Crystal  Space group  Functional  Pd 4d PDOS at E_F (states/eV/Pd atom)  Ge 4s PDOS at E_F (states/eV/Ge atom)  Ge 4p PDOS at E_F (states/eV/Ge atom)  As 4s PDOS at E_F (states/eV/As atom)  As 4p PDOS at E_F (states/eV/As atom)
monoclinic As1 Ge2 Pd8  C2/m, No. 12  r2SCAN  0.23  0.067  0.35  0.071  0.34